DFT results

When tetragonal titanium tantalum vanadium nitride Ti2TaVN2 in P4mm, tetragonal is calculated with DFT (PBEsol), the formation energy per atom is -1.27 eV per atom.
We ran EAM (force field) on tetragonal Mo-Pt-Cu compound MoPt5Cu4 in P4/mmm, tetragonal (-2% biaxial strain in the (001) plane) and found that its average volume per atom is 13.3 A^3/atom.